First-principles data

Ir(111) (clean), band of the rock of CH2 bonded to two C (the lower in wavenumber of 2 such; 2 modes per cell) at the reacting site after the step Ru(EtCp)2 → C14H17Ru* + H* (Ru(EtCp)2 dissociates at a C-H bond of an ethyl's CH3), computational cell 1.0 nm² in area by r2SCAN+rVV10 (remark: such values missed their lab check in r2SCAN+rVV10; the product may have lower forms) => intensity-weighted band centre (harmonic) 345 cm^-1, harmonic frequency of the deuterated isotopologue (D replacing H) 291 cm^-1
rock salt AlN with Be on 16.7% of the cation sites and Sn on 16.7% of the cation sites, stress-free, one quasi-random Al32Be8Sn8N48 cell by DFT (LDA) (remark: the same calculation in r2SCAN+rVV10 missed its lab check) => energy above the wurtzite phase 345.2 meV per formula unit
Ni(CO)$_4$* → Ni(CO)$_3$* + CO* step on a mixed Ni/Si-terminated NiSi(111) slab carrying 6.9 co-adsorbed CO per nm² beforehand, slab area 1.16 × 10⁻¹⁴ cm² per cell by harmonic transition-state theory on RPBE//rev-vdW-DF2 (remark: the surface itself rearranges; the layer rearranges into a higher form than its reference, and a lower one may exist; may be too fast, as any rise to the separated fragments isn't counted) => log10 of the reactive sticking coefficient at 300 °C, neglecting site blocking by the layer -24.2
the reaction Ni(CH3N(CH2)CH2CH2N(CH3)CH3)Cl2* → NiCl2* + CH3N(CH2)CH2CH2N(CH3)CH3* on Al/Ni-terminated NiAl(110) by harmonic transition-state theory on optB88-vdW//rev-vdW-DF2 (remark: the same calculation in rev-vdW-DF2 missed its lab check on barriers) => log10(k$_1$/s⁻¹), forward step, T = 200 °C 8.1, log10(k$_1$/s⁻¹), forward step, T = 300 °C 9.0, log10(k$_1$/s⁻¹), forward step, T = 400 °C 9.6, log10 k$_b$ (s⁻¹ per site, unit coverages) at 300 °C 9.0
alpha-GaN, Mg$_{\mathrm{Ga}}$–F$_{\mathrm{i}}$, charge -1, spin 1/2, about Cs symmetry, nucleus: N with 4 Ga at 1.94 to 1.96 Å, 2.77 Å from the atom with the most spin by DFT-HSE06 => smallest-magnitude principal value of the ¹⁴N hyperfine tensor 9.35 MHz, ¹⁴N A-tensor eigenvalue of intermediate magnitude 9.47 MHz, largest-magnitude principal value of the ¹⁴N hyperfine tensor 21.4 MHz, core-polarization correction to the ¹⁴N Fermi-contact hyperfine coupling -3.83 MHz
β-Si$_3$N$_4$(0001) slab terminated by 6.0 NH$_2$ and 6.0 NH per square nanometer of surface, C atom (in C12H29N3Ta; bonded to N and 3 C) of the adsorbed product of the step N-H* + Ta(NtBu)(NEt2)3 → N-Ta(NtBu)(NEt2)2* + HNEt2, at a coverage of 0.67/nm² by PBEsol ΔSCF on r2SCAN+rVV10 geometries (remark: its lab check passed, but had no case like this; the product may have lower forms) => BE(C 1s) relative to E$_{vac}$ of the surface prior to adsorption (single-line experimental calibration) 290.22 eV
Pd2Si (space group P-62m), neutral Pd vacancy by PBEsol on r2SCAN geometries (remark: not checked against measurements) => defect formation energy with the Pd chemical potential set to bulk Pd 1.71 eV
TaN (space group P$\bar{6}$2m), Cd dissolved, chemical potentials bounded by the elemental phases or spontaneous vacancy formation, competing compounds not considered by RPBE on r2SCAN geometries (remark: the same calculation in r2SCAN missed its lab check; may not be converged with the cell's size; this route is in doubt) => Q (V_Ta mechanism, equilibrium, Ta-rich, from the most stable site) 6.39 eV, activation energy for Ta-vacancy-mediated diffusion at equilibrium under N-rich conditions, referenced to the most stable site 4.42 eV
O vacancy close to the o-Hf$_{0.5}$Zr$_{0.5}$O$_2$(100)/a-Al$_2$O$_3$ heterointerface, distance to interface 2 = 5.1 Å, in a-Al$_2$O$_3$, Al coordination number 3 by DFT-HSE06 (remark: one site in one model) => net spin moment, q = 0 0.00 μ_B, smallest Al-Al interatomic distance across the vacant site (charge state 0) 2.79 angstrom
aqueous cleavage of the Hf-O bond of Hf(OH)3-OZr(OH)3 (a cluster model of doped or mixed HfO2) by water, 3 extra explicit H2O, pure water, hydrolysis reaction by LC-ωPBE-D3(BJ)/SMD//B3LYP-D4 (remark: this method missed its lab check; the change with temperature is unreliable; the metal has fewer neighbors than in many solids, so may react far more easily than its film; the metal may hold too few waters; ωB97M-V's barriers on metals are below measured ones; forms with a further bridge, which can be much lower, were left out) => log₁₀(k$_{TST}$/s⁻¹) per bond (pure H₂O, 80 °C) 4.8, log₁₀(k$_{TST}$/s⁻¹) per bond (pure H₂O, 160 °C) 6.1
gaseous ClF4, name: chlorine tetrafluoride by binary-encounter-Bethe (BEB) theory on G0W0 levels//ωB97X-D3(BJ) (remark: this method missed its lab check) => total electron-impact ionization cross section at the peak 7.92 Å²
InAs (110) surface, otherwise clean, reaction AsH2* + H* → AsH* + H2(g) (elimination from an adsorbed fragment; the group's H leaves with the other site's H, and its As atom bonds to that site) at two bonded surface atoms (In-AsH2 and As-H), slab model with a 1.57 nm² lateral cell by HSE06-D3(BJ)//r2SCAN+rVV10 (remark: not checked against measurements; the surface rearranged as it relaxed) => reaction energy to the separated products 0.69 eV, energy of reaction to the adsorbed products (desorption not included) 0.59 eV, product desorption energy 0.10 eV